We ran rMS-RPBEl on Ti4ZnInN2 (P-6m2) (remark: doubtful: it includes the strain energy of another functional's geometry) and found that its ΔE$_f$ is -1.01 eV per atom.